Simulation summary

* bare W(110), C atom (bonded to 2 H and 2 C; one of 2 alike) of intact adsorbed BuOH, coverage 0.88 per nm²: r²SCAN+rVV10 bonded C–H distance 1.10 Å, carbon–carbon bond length 1.52 Å, height relative to the topmost heavy atom of the surface before adsorption 3.7 Å
* monoclinic HfO₂ (P2₁/c), N in an interstitial position (Nᵢ), net spin 1 μB at charge 0 and 0 μB at charge -1: DD-r²SCAN (remark: the host also self-traps holes; such values missed their lab check) FWHM at 0 K of the luminescence from hole capture by a centre of charge -1 0.55 eV
* MFM capacitor at V = 0 (film: Pca21 Hf₀.₅Zr₀.₅O₂ (001), both electrodes: W (110)), 8 cation planes thick, ordered alloy, bcc W strained to fit the film, abrupt single-domain model, polarization counted from cubic fluorite, at the interface that the polarization points toward: r²SCAN+rVV10 (remark: not checked against measurements) areal density of Hf(film)–W(electrode) contacts 15.1 per nm², minimum d(Hf–W) across the interface (film Hf, electrode W) 2.85 Å, mean contact distance d(Hf_film–W_electrode) 3.30 Å
* Al₃Sc (Pm3̄m): PBEsol on rescaled r²SCAN geometries (remark: not checked against measurements) ballistic conductance per cross-sectional area of the bulk crystal for [001] transport at 300 K 0.584 ×10¹⁵ S/m²
* transition state of the gas-phase ligand metathesis of MoOF₄ with SiH₂Cl₂ yielding MoOClF₃ and SiH₂ClF, singlet path: ωB97X-D3(BJ) Si-F distance (forming bond) 1.78 Å, Mayer's bond order for the nascent silicon-fluorine bond 0.65
* the aqueous equilibrium [SnCl3(OH)(H2O)2] + Cl⁻ + H⁺ ⇌ [SnCl4(H2O)2] + H2O: PBE0-D3(BJ)/SMD//B3LYP-D4 with no outer waters and a literature proton hydration energy (remark: not checked against measurements, and ωB97M-V/SMD's mean absolute error on binding constants is 8.1 log units) decimal logarithm of the equilibrium constant K at 25 °C 8.5
* single Ni adatom on Si(111), with one CH3 on each top Si atom, unreacted with the surface: rev-vdW-DF2 (remark: the same calculation in r2SCAN+rVV10 missed its lab check; an atom lies within the surface; the program warned about an electronic state) adsorption energy relative to the isolated gas-phase atom (positive = exothermic) 4.07 eV
* w-Al₀.₇₅Sc₀.₂₅N:La with La at 8.33% of cation sites, (0001) film at -2% biaxial strain, one quasi-random Al32Sc12La4N48 cell, single domain: DFT-LDA (remark: not checked against measurements) elastic constant C11 279 GPa, elastic constant C12 162 GPa, elastic constant C13 125 GPa, elastic constant C33 249 GPa, elastic constant C44 67 GPa